HSE06 run on Cs2OsO2F4 (C2/m, monoclinic), (0 1 0) facet, 12.6 Å thick finished: CBM depth below vacuum = 3.32 eV